{"compound": "NNb2", "space_group": "P-31m", "system": "Y substitutional on Nb (Y_Nb), rich limits set by the pure elements or spontaneous vacancies, ignoring other compounds", "method": "optB86b-vdW on r2SCAN geometries", "remark": "not checked against measurements", "solution energy of Y under Nb-rich conditions, relative to bulk Y [eV]": 0.44, "solution energy of Y under N-rich conditions, relative to bulk Y [eV]": -1.14}
{"compound": "sinoite (N2OSi2)", "system": "C interstitial migration, path: the lowest for long-range travel, charge 0", "method": "r²SCAN", "remark": "a rival form or path lies close; not checked against measurements", "activation energy for migration under hydrostatic strain, volume change -1.5% [eV]": 3.544, "activation energy for migration under hydrostatic strain, volume change +1.5% [eV]": 3.457, "diffusion barrier at -2% equibiaxial strain in the (001) plane [eV]": 3.593, "diffusion barrier at +2% equibiaxial strain in the (001) plane [eV]": 3.458, "migration energy at -1% strain under uniaxial stress along [100] [eV]": 3.500, "migration energy at +1% strain under uniaxial stress along [100] [eV]": 3.497}